compound & symmetry & case & functional & remark & result \\
\hline
hexagonal Bi5 Pb1 & P$\bar{6}$2m & pressure: 6 GPa & DFT-PBE & doubtful & DOS within ~0.2 eV of E$_F$ 0.524 states/eV per atom \\
NiCdBi8 & C222 & - & revPBE & - & DOS within ~0.2 eV of E$_F$ 0.600 states/eV per atom \\
tetragonal Ag1 As1 Br6 Cs2 & P4/mmm & - & PBEsol+SOC & - & DOS within ~0.2 eV of E$_F$ 0.131 states/eV per atom \\
S1 Se3 V1 W1 & - & 2D sheet & RPBE+SOC & - & DOS within ~0.2 eV of E$_F$ 0.641 states/eV per atom \\
tetragonal Co1 Mn1 Ni6 & P4/mmm & - & DFT-PBE & - & DOS within ~0.2 eV of E$_F$ 1.158 states/eV per atom; spin polarisation near the Fermi level -66.11 %; largest atomic spin magnetic moment 3.374 μ_B \\
cubic Cs1 H3 Mo1 & Pm$\bar{3}$m & - & DFT-PBEsol & doubtful & DOS within ~0.2 eV of E$_F$ 0.380 states/eV per atom; spin polarisation near the Fermi level -26.78 % \\
Hf2Ti2C3N & R3m & at 12 GPa & TPSS & - & DOS within ~0.2 eV of E$_F$ 0.176 states/eV per atom \\
VSe2 & - & sheet & DFT (LDA) & - & DOS within ~0.2 eV of E$_F$ 0.787 states/eV per atom; largest atomic spin magnetic moment 0.001 μ_B \\
orthorhombic Ga1 In2 Se1 Te2 & Immm & pressure: 1 GPa & r2SCAN+D4 & - & DOS within ~0.2 eV of E$_F$ 0.337 states/eV per atom \\
trigonal Cu1 Pt1 Sn2 & P$\bar{3}$m1 & (0001)-plane biaxial strain: +1% & WC & - & DOS within ~0.2 eV of E$_F$ 0.392 states/eV per atom; average Fermi velocity 9.040 10⁵ m/s; strain energy per atom 2.156 meV/atom; average in-plane stress (tensile positive) 1.636 GPa \\
hcp Ti & - & +2.25% strain applied along the [0001] axis & DFT (LDA) & - & DOS within ~0.2 eV of E$_F$ 1.074 states/eV per atom; average Fermi velocity 2.739 10⁵ m/s; strain energy per atom 3.521 meV/atom; applied uniaxial stress (σ > 0 for tension) 2.924 GPa \\
cubic C1 Lu1 Ru3 & Pm$\bar{3}$m & (110)-plane biaxial strain: +2.4% & DFT (LDA) & - & DOS within ~0.2 eV of E$_F$ 0.776 states/eV per atom; strain energy per atom 23.08 meV/atom; average in-plane stress (tensile positive) 11.00 GPa \\
orthorhombic Si4 Ti3 V1 & Pmmm & - & DFT-PBEsol & - & DOS within ~0.2 eV of E$_F$ 0.650 states/eV per atom \\
tetragonal Ag1 C2 Zn1 Zr1 & I$\bar{4}$m2 & (001)-plane biaxial strain: -1.6% & revPBE & - & DOS within ~0.2 eV of E$_F$ 0.442 states/eV per atom; strain energy per atom 6.212 meV/atom; average in-plane stress (tensile positive) -3.100 GPa \\
W2Ti2Si3Ge & Pmm2 & - & BLYP & - & DOS within ~0.2 eV of E$_F$ 0.485 states/eV per atom \\
Nb2CAl & P63/mmc & on the lattice of Nb2CSn & DFT-PBE & - & DOS within ~0.2 eV of E$_F$ 0.477 states/eV per atom \\
rhombohedral Cd1 Se1 Sn1 Te1 & R3m & - & DFT (LDA) & doubtful & DOS within ~0.2 eV of E$_F$ 0.221 states/eV per atom \\
hexagonal Mo1 Pt1 Si1 & P$\bar{6}$2m & pressure: 3 GPa & DFT-PBEsol & - & DOS within ~0.2 eV of E$_F$ 0.567 states/eV per atom \\
rhombohedral As1 H1 Te3 & R$\bar{3}$ & pressure: 1 GPa & vdW-DF & - & DOS within ~0.2 eV of E$_F$ 0.573 states/eV per atom \\
cubic LaCoO3 & Pm-3m & - & DFT-r2SCAN & - & DOS within ~0.2 eV of E$_F$ 0.762 states/eV per atom; spin polarisation near the Fermi level -79.32 % \\
tetragonal Cu1 O2 Sn1 & P4mm & - & DFT (LDA) & doubtful & DOS within ~0.2 eV of E$_F$ 0.425 states/eV per atom \\
monoclinic Co1 Ge1 Ni1 Si1 & P2$_1$ & +1.2% strain applied along the [010] axis & DFT (LDA) & - & DOS within ~0.2 eV of E$_F$ 0.435 states/eV per atom; strain energy per atom 0.978 meV/atom; applied uniaxial stress (σ > 0 for tension) 2.224 GPa \\
hexagonal Mo1 Re1 Te4 & P$\bar{6}$m2 & - & r2SCAN+rVV10 & - & DOS within ~0.2 eV of E$_F$ 0.315 states/eV per atom; spin polarisation near the Fermi level 78.18 % \\
cubic Al1 Fe3 H1 & Pm$\bar{3}$m & - & DFT-PBEsol & - & DOS within ~0.2 eV of E$_F$ 0.717 states/eV per atom; spin polarisation near the Fermi level -83.57 %; largest atomic spin magnetic moment 1.876 μ_B \\
rhombohedral Al1 Ga1 N1 Sb1 & R3m & - & r2SCAN+D4 & doubtful: the k-mesh, or the interpolation on it, may be too coarse & DOS within ~0.2 eV of E$_F$ 0.213 states/eV per atom; average Fermi velocity 10.20 10⁵ m/s \\
orthorhombic B2 Fe1 Ni1 & Pmn2$_1$ & (001)-plane biaxial strain: +2% & DFT (LDA) & doubtful & DOS within ~0.2 eV of E$_F$ 0.296 states/eV per atom \\
YTaCu2Si4 & P4mm & +2.4% biaxial strain in the (110) plane, other dimensions held & DFT-PBE & - & DOS within ~0.2 eV of E$_F$ 0.285 states/eV per atom; strain energy per atom 15.64 meV/atom; average in-plane stress (tensile positive) 6.138 GPa \\
monoclinic Ba1 Sb6 Zr1 & C2/m & (001)-plane biaxial strain: +2.4% & RPBE & doubtful & DOS within ~0.2 eV of E$_F$ 0.274 states/eV per atom \\
cubic Mg$_2$Sn & - & - & PBEsol+SOC & doubtful & DOS within ~0.2 eV of E$_F$ 0.091 states/eV per atom \\
tetragonal Cd1 S2 Sn1 & P4mm & - & rev-vdW-DF2 & doubtful & DOS within ~0.2 eV of E$_F$ 0.128 states/eV per atom \\
NbAlN2 & P3m1 & - & MS2 & - & DOS within ~0.2 eV of E$_F$ 0.444 states/eV per atom; average Fermi velocity 3.080 10⁵ m/s \\
Ca2TiRuO6 & P4/mmm & - & r2SCAN+rVV10 & - & DOS within ~0.2 eV of E$_F$ 0.154 states/eV per atom; spin polarisation near the Fermi level -91.40 % \\